DFT results

We ran r2SCAN on Sn2Pd2NbSc (space group Pmn21) and found that its average self-force constant of Sc is 121 N/m, its average self-force constant of Nb is 177 N/m, its average self-force constant of Pd is 163 N/m and its average self-force constant of Sn is 151 N/m. We ran r2SCAN on Hf3GeN2 (space group P63/mmc) and found that its average self-force constant of Hf is 228 N/m, its average self-force constant of Ge is 110 N/m and its average self-force constant of N is 209 N/m. When BaCo(SO4)2 (space group P-1) is calculated with r2SCAN+U, the average self-force constant of Ba is 87 N/m, the average self-force constant of Co is 173 N/m, the average self-force constant of S is 1234 N/m and the average self-force constant of O is 362 N/m. When MnCa2N3 (space group P-1) is calculated with r2SCAN, the average self-force constant of Ca is 108 N/m, the average self-force constant of Mn is 548 N/m and the average self-force constant of N is 220 N/m. When EuRbI3 (space group Cmcm) is calculated with r2SCAN+rVV10, the average self-force constant of Rb is 23 N/m, the average self-force constant of Eu is 68 N/m and the average self-force constant of I is 37 N/m. We ran r2SCAN+U on CsMnF4 (space group P4/n) and found that its average self-force constant of Cs is 34 N/m, its average self-force constant of Mn is 413 N/m and its average self-force constant of F is 112 N/m. When ZrTl2S3 (space group P21/m) is calculated with r2SCAN+rVV10, the average self-force constant of Tl is 32 N/m, the average self-force constant of Zr is 156 N/m and the average self-force constant of S is 97 N/m. When type-II clathrate germanium is calculated with r2SCAN, the average self-force constant of Ge is 181 N/m. We ran r2SCAN on Li4(OH)3Br (space group P21/m) and found that its average self-force constant of Li is 81 N/m, its average self-force constant of O is 366 N/m, its average self-force constant of H is 282 N/m and its average self-force constant of Br is 40 N/m. When AuP (space group Imma) is calculated with r2SCAN, the average self-force constant of Au is 112 N/m and the average self-force constant of P is 266 N/m. When ilmenite nickel titanate is calculated with r2SCAN+U, the average self-force constant of Ni is 185 N/m, the average self-force constant of Ti is 376 N/m and the average self-force constant of O is 214 N/m. When greenockite (cadmium sulfide) is calculated with r2SCAN+rVV10, the average self-force constant of Cd is 98 N/m and the average self-force constant of S is 128 N/m. We ran r2SCAN on Li3VO4·6H2O (space group R3) and found that its average self-force constant of Li is 72 N/m, its average self-force constant of V is 823 N/m, its average self-force constant of O is 394 N/m and its average self-force constant of H is 228 N/m. We ran r2SCAN+U on Fe8MnZn3O16 (space group P-4m2) and found that its average self-force constant of Zn is 156 N/m, its average self-force constant of Mn is 184 N/m, its average self-force constant of Fe is 245 N/m and its average self-force constant of O is 197 N/m. When MnMgF4 (space group P21/c) is calculated with r2SCAN+U, the average self-force constant of Mg is 187 N/m, the average self-force constant of Mn is 172 N/m and the average self-force constant of F is 110 N/m. We ran r2SCAN on CoScC2 (space group P4/nmm) and found that its average self-force constant of Sc is 178 N/m, its average self-force constant of Co is 280 N/m and its average self-force constant of C is 293 N/m.